Calculated properties

PBE predicts that CaCuH3 (calcium copper hydride) in Pm-3m has a DOS near EF (about ±0.4 eV) of 0.043 states/eV per atom. rev-vdW-DF2 gives a neutral O vacancy (V_O) (4-fold site) in MgPb3O4 (magnesium lead oxide) in P4mm (32-atom cell) an average nearest-neighbor outward relaxation at the defect site of -0.067 Å and a maximum host-atom displacement Δr_max of 0.147 Å. r²SCAN gives neutral Zn on the In site (Zn_In) (5-fold site) in CdZn2In2O6 (cadmium zinc indium oxide) in R3m (44-atom cell) a net magnetic moment of the simulation cell (spin only) of 1 Bohr magnetons and a maximum site-projected spin moment of 0.707 Bohr magnetons. WC predicts that anti-rutile NTi2 has a DOS near EF (about ±0.2 eV) of 0.500 states/eV per atom. PBEsol gives Ta3Mn3Sn2 intermetallic in P-6m2 a density of 12.12 g/cm3, an average nearest-neighbor distance of 2.691 Å, a lattice constant a of 5.724 Å, a unit-cell edge length c of 4.565 Å and a mean interatomic distance between tantalum and its 12 nearest neighbouring atoms of 2.824 Å. PBE predicts that the (001) rock-salt BiLu surface (6.2 Å film) has a work function Φ of 4.13 eV. PET-OMAD-S+D3(BJ) (machine-learned potential) predicts that As-site C (C_As) in AsLi4P3Zn4 in P-43m (1 in 4) has a substitution energy of 2.96 eV. PET-OMAD-S (machine-learned potential) gives the (101) surface of TiSb2 (titanium antimonide) in I4/mcm (10.8 Å film) a surface formation energy of 0.99 J/m². r²SCAN gives the (110) surface of VCoSi in F-43m (7.7 Å film) a work function Φ of 4.43 eV. MACE-MPA-0 (machine-learned potential) gives the (001) GeSiTi surface in C2/c (4.3 Å film) a surface formation energy of 1.47 J/m². PBEsol gives the (11-20) α-AlLiO2 surface (4.2 Å film) an E_vac − E_VBM of 5.31 eV. PBEsol gives HfO8RuTaTi in P-1 a magnetic moment of 0.08 μ_B/atom. MACE-MPA-0 (machine-learned potential) gives the (100) Ca2Cl2CuO2 surface in I4/mmm (9.5 Å film) a surface formation energy of 0.81 J/m². optB88-vdW gives the (010) GeN4Si2 surface in P21/m (4.4 Å film) an electron affinity (EA) of 5.42 eV. PBE gives NaMo3Se3 in P63/m a volume per atom of 21.7 Å³ per atom. HSE06 gives a sheet of CrPtSe4 (remark: doubtful: this k-mesh is coarse for a metal) a work function Φ of 6.32 eV. PET-OMat-S (machine-learned potential) gives ordered Si1.5Sn0.5C in Cm a frequency of the highest optical mode at Γ in the computed cell of 1042 cm-1. r²SCAN gives Ir3In intermetallic in Pm-3m a DOS near EF (about ±0.4 eV) of 0.942 states/eV per atom. PBEsol gives the (0001) surface of Cu3Sn in P63/mmc (8.4 Å film) a DOS near EF (about ±0.2 eV) of 0.290 states/eV per atom. PBEsol+U gives HfO8TiVZr in Cmm2 a maximum site-projected spin moment of 1.024 Bohr magnetons. optB86b-vdW gives vanadium-site Mo (Mo_V) in GeHf2SiV2 in P4mm (1 in 8) (remark: doubtful: it includes the strain energy of another functional's geometry) a substitution energy of 0.18 eV. PBE predicts that Ca2ZrTiO6 in I4/m (remark: doubtful) has a conduction-band effective mass of 1.00 m₀. optB88-vdW gives C4GeSi3Sn2 in Cm a DOS near EF (about ±0.4 eV) of 0.110 states/eV per atom. r²SCAN predicts that Si-site In (In_Si) in ordered Ge0.75Si0.25O2 in P2/m (1 in 4) has a theoretical maximum gap around the Fermi energy of 2.208 eV and a theoretical HOMO-LUMO gap of 0.000 eV. PET-MAD-S 1.6+D3(BJ) (machine-learned potential) predicts that ordered In0.75Ga0.25Sb in P-43m has an isotropic aggregate VP of 3.615 km/s, a polycrystalline transverse sound velocity of 1.957 km/s and an elastic Debye temperature θD of 203.0 K. PBE0@PBE gives the (100) surface of BaHfTe3 in Pnma (8.0 Å film) an E_vac − E_VBM of 6.17 eV. HSE06 predicts that Cs2SnBrCl2I3 in Cm has a theoretical E_gap of 1.58 eV. r²SCAN predicts that ZrV in Pm-3m has a DOS near EF (about ±0.4 eV) of 0.745 states/eV per atom, a spin polarisation in the vicinity of the Fermi level of -43.02 % and a maximum site-projected spin moment of 2.049 Bohr magnetons. PBE predicts that TiN (titanium nitride) (remark: doubtful: it includes the strain energy of another functional's geometry) has an E_form of -1.73 eV/atom. In the lab, it shows a formation enthalpy of -334 kJ/mol. PBE+D3 gives Mg3ZnSe4 in Pm-3m a bulk modulus K of 67 GPa. PBE gives a film with its surfaces parallel to the (100) planes of LaGaAl intermetallic (about 13 Å thick (on the ordered crystal's own axes), with Zn for the outermost Al) an average nearest-neighbor distance of 2.849 Å, a geometric thickness (center to center of the outermost atoms) of 10.89 Å and a substituent–host nearest-neighbor distance in the film of 2.637 Å. PBE predicts that a neutral Al vacancy in CuAlSiSe4 in I-4 (35-atom cell, from the pure elements) has a formation energy of 3.57 eV.